Calculated properties

4H-SiC, Zn incorporated on the Si sublattice, 4H polytype, charge +1, spin 3/2, on the hexagonal site of Si, about C3v symmetry, nucleus: Si with 4 C at 1.87 to 1.88 Å, 1.87 Å from the atom with the most spin, mean of 3 alike
functional: hybrid DFT (HSE06)
remark: the isotropic part lacks core polarization
²⁹Si isotropic hyperfine coupling constant: 6.91 MHz
²⁹Si anisotropic hyperfine parameter b (with A∥ = a + 2b): -0.43 MHz

α-quartz SiO<sub>2</sub>, P incorporated on the Si sublattice next to a Si monovacancy, charge 0, spin 1/2, about C1 symmetry, nucleus: Si with 4 O at 1.60 to 1.61 Å, 4.16 Å from the atom with the most spin
functional: PBEsol on HSE06 geometries
remark: the isotropic part lacks core polarization
²⁹Si isotropic hyperfine coupling constant: -1.11 MHz
²⁹Si anisotropic hyperfine parameter b (with A∥ = a + 2b): -0.27 MHz